DFT results

At the DFT-PBEsol level, Ca4PBiCl2 in P2/m shows a heat of formation of -1.52 eV per atom.
At the MS-B86bl level, CaRhP in P63/mmc shows a heat of formation of -0.89 eV per atom.
According to hybrid DFT (HSE06), intermetallic ZrRuNiMg in F-43m has a heat of formation of -0.43 eV per atom.
At the MS2 level, intermetallic MgZrPdZn in F-43m shows a heat of formation of -0.49 eV per atom.
At the hybrid DFT (HSE06) level, TiWRu2 in Cmcm shows a heat of formation of -0.40 eV per atom.
At the TM level, Hf2CB in I4_1/amd shows a heat of formation of -0.77 eV per atom.
According to r²SCAN+D3(BJ), A15 Zr3Au in Pm-3n has a heat of formation of -0.39 eV per atom.
At the DFT (r2SCAN) level, the lanthanum aluminum silicide La2AlSi in Amm2 shows a heat of formation of -0.66 eV per atom.
At the MACE-MPA-0 (machine-learned potential) level, the rhenium cobalt boride ReCoB2 in Amm2 shows a heat of formation of -0.23 eV per atom.
At the r²SCAN+SOC level, L10 VPt shows a heat of formation of -0.61 eV per atom.
At the rev-vdW-DF2 level, the rubidium silicide RbSi in P3m1 shows a heat of formation of 0.08 eV per atom.
According to DFT-PBEsol, intermetallic HfAu4Al3 in P4/mmm has a heat of formation of -0.43 eV per atom.
According to r²SCAN+SOC, ordered HgS0.75Se0.25 in I4/mmm has a heat of formation of -0.09 eV per atom.
At the SevenNet-0 (machine-learned potential) level, ordered MgSnP1.5Sb0.5 in C2 shows a heat of formation of -0.25 eV per atom.
At the RPA@r²SCAN level, MgPt2In in I4/mmm shows a heat of formation of -0.74 eV per atom.
According to optB86b-vdW, intermetallic PdAu2In in P4/mmm has a heat of formation of -0.27 eV per atom.